Task: estimate the r2SCAN+U result for ordered MgW0.5Mo0.5O3 (P21/c, #14).
Answer: number of electrons in occupied 5d states per W atom 3.3, occupied W 5d band centre relative to the VBM -5.21 eV, number of electrons in occupied 4d states per Mo atom 4.1, occupied Mo 4d band centre relative to the VBM -3.35 eV, number of electrons in occupied 2p states per O atom 5.1 and occupied O 2p band centre relative to the VBM -4.50 eV

Task: estimate the r²SCAN result for CaNiGa (P4/nmm).
Answer: number of electrons in occupied 3d states per Ni atom 8.9, centroid of the occupied Ni 3d PDOS (E_F = 0) -1.87 eV, number of electrons in occupied 4s states per Ga atom 1.5, centroid of the occupied Ga 4s PDOS (E_F = 0) -6.55 eV, number of electrons in occupied 4p states per Ga atom 2.9 and centroid of the occupied Ga 4p PDOS (E_F = 0) -2.32 eV

Task: estimate the r²SCAN result for AuPa(PO4)2 (C2/m).
Answer: number of electrons in occupied 5d states per Au atom 9.5, occupied Au 5d band centre relative to the VBM -0.95 eV, number of electrons in occupied 6d states per Pa atom 1.6, occupied Pa 6d band centre relative to the VBM -5.41 eV, number of electrons in occupied 5f states per Pa atom 1.4 and occupied Pa 5f band centre relative to the VBM -4.04 eV

Task: estimate the r2SCAN+rVV10 result for Cs5NaBr6 (C2/m, #12).
Answer: number of electrons in occupied 5p states per Cs atom 6.0, occupied Cs 5p band centre relative to the VBM -6.36 eV, number of electrons in occupied 4p states per Br atom 5.8 and occupied Br 4p band centre relative to the VBM -0.37 eV

Task: estimate the r2SCAN+rVV10 result for K3Ru2Br9 (P63/m, #176).
Answer: number of electrons in occupied 3p states per K atom 6.0, occupied K 3p band centre relative to the VBM -13.03 eV, number of electrons in occupied 4d states per Ru atom 6.8, occupied Ru 4d band centre relative to the VBM -2.20 eV, number of electrons in occupied 4p states per Br atom 5.4 and occupied Br 4p band centre relative to the VBM -2.62 eV

Q: What does r²SCAN give for TiNb3Mo (Cm, #8)?
A: The number of electrons in occupied 3d states per Ti atom is 2.8, the centroid of the occupied Ti 3d PDOS (E_F = 0) is -1.42 eV, the number of electrons in occupied 4d states per Nb atom is 4.3, the centroid of the occupied Nb 4d PDOS (E_F = 0) is -1.76 eV, the number of electrons in occupied 4d states per Mo atom is 5.3 and the centroid of the occupied Mo 4d PDOS (E_F = 0) is -1.95 eV.

Task: estimate the r2SCAN+rVV10 result for LiInPaCl6 (P-31c, #163).
Answer: number of electrons in occupied 3p states per Cl atom 5.4 and occupied Cl 3p band centre relative to the VBM -4.16 eV

Task: estimate the r²SCAN result for CaSc4Rh5 (P4/mmm, #123).
Answer: number of electrons in occupied 3d states per Sc atom 1.8, centroid of the occupied Sc 3d PDOS (E_F = 0) -2.53 eV, number of electrons in occupied 4d states per Rh atom 8.5 and centroid of the occupied Rh 4d PDOS (E_F = 0) -2.56 eV

Q: What does r²SCAN give for Zr6SiAs2 (P-62m, #189)?
A: The number of electrons in occupied 4p states per As atom is 3.8 and the centroid of the occupied As 4p PDOS (E_F = 0) is -4.14 eV.

Q: What does r²SCAN give for Nb2VSi6 (C222)?
A: The number of electrons in occupied 4d states per Nb atom is 4.7, the centroid of the occupied Nb 4d PDOS (E_F = 0) is -2.97 eV, the number of electrons in occupied 3d states per V atom is 4.1, the centroid of the occupied V 3d PDOS (E_F = 0) is -1.97 eV, the number of electrons in occupied 3p states per Si atom is 2.7 and the centroid of the occupied Si 3p PDOS (E_F = 0) is -4.38 eV.

Task: estimate the r²SCAN result for LaHfFe10 (Pmmm, #47).
Answer: number of electrons in occupied 3d states per Fe atom 6.7 and centroid of the occupied Fe 3d PDOS (E_F = 0) -2.41 eV

Task: estimate the r²SCAN result for CsK2AuO2 (Pnma, #62).
Answer: number of electrons in occupied 2p states per O atom 5.2 and occupied O 2p band centre relative to the VBM -1.70 eV